DFT results

compound, space group, method, result
MgO (magnesia), No. 216, PET-MAD-S 1.6 (machine-learned potential), highest zone-center phonon frequency of the computed cell 539.4 cm^-1
aluminum gallium antimonide AlGaSb2, No. 115, PBE+D3(BJ)-ATM, highest zone-center phonon frequency of the computed cell 327.0 cm^-1; ΔE_mix vs. F-43m GaSb and F-43m AlSb 3.500 meV/atom
ilmenite potassium metaantimonate, -, PBEsol, highest zone-center phonon frequency of the computed cell 635.4 cm^-1
Pb2SeS, No. 123, PBE, highest zone-center phonon frequency of the computed cell 105.0 cm^-1; ΔE_mix vs. Fm-3m PbS and Fm-3m PbSe 14.08 meV/atom